DFT results

Crystal; Symmetry; System; Theory; Remark; Result
CaMnO3; Pnma; -; PW91; "not the ground state; doubtful: it includes the strain energy of another functional's geometry"; energy relative to the P63/mmc structure -76.03 meV/atom
Ba₃HfZr₂O₉; No. 65; [100], [001] shear strain component = +2.4%; DFT (PBE); -; theoretical band gap 3.15 eV
Ti₃NbCo₁₂; No. 65; -2.25% (010) biaxial strain, out-of-plane dimension fixed; DFT (PBEsol); -; "mean distance to the nearest neighbour 2.435 Å; shortest distance from Co to its first shell of neighbours 2.427 Å; longest distance from Co to its first shell of neighbours 2.528 Å"
Ga₃Al₃PSb₅; No. 156; -; DFT (PBE); doubtful: the gap is so narrow that the bands may be inverted; electron effective mass 0.14 electron masses
AlBNAs; No. 187; -; vdW-DF-C09; -; lowest optical phonon at the zone centre (negative if imaginary) -159.6 cm⁻¹
MgSnN₂; No. 160; -; PET-OMAD-S (machine-learned potential); -; volume 14.1 Å³ per atom
TaNbO₄; No. 65; -; DFT (PBE); -; density of states within about 0.2 eV of the Fermi level 0.480 states/eV per atom
Sc₄GaB₂N₇; No. 8; -; PET-OMat-S (machine-learned potential); -; formation energy -1.10 eV per atom
MnLaYO₄; No. 107; -; SevenNet-0 (machine-learned potential); "doubtful: it relaxed to a cell whose proportions differ from the given one's by over 8%; without LO-TO splitting"; highest zone-center phonon 645 cm⁻¹
ScGaP₂; No. 166; -; PET-MAD-S 1.6 (machine-learned potential); -; formation energy -0.71 eV per atom
La₃Ge₇; No. 65; -; DFT (PBE); -; density of states within about 0.2 eV of the Fermi level 0.480 states/eV per atom
W3MoTe8; P-6m2; -; optB88-vdW+U; -; theoretical smallest direct gap 0.796 eV
Sb4S3SeTe2; -; sheet, +2% uniaxial strain along a shortest lattice vector; HSE06 hybrid DFT; doubtful; ionization energy 5.54 eV
PbHgSeTe; No. 160; at 1.5 GPa; DFT (PBEsol); -; volume 27.0 Å³ per atom
CoSBr; -; 2D sheet; r2SCAN meta-GGA; -; electron affinity 5.57 eV
RuSe₂; No. 58; -; DFT (PBE); -; "shear modulus (Hill average) 82.31 GPa; Young's modulus (Hill average) 203.5 GPa"